Simulation summary

When an Ag interstitial defect in monoclinic hafnium(IV) oxide [P21/c] (μ_tot(q = +2) = 1 μB, μ_tot(q = +1) = 0 μB) is calculated with DD-r²SCAN (remark: other motions may carry the capture; one vibration describes it poorly; such barriers missed their lab check, and real ones can be far lower), the Marcus barrier height for electron trapping at the defect with charge +2 is 1.65 eV.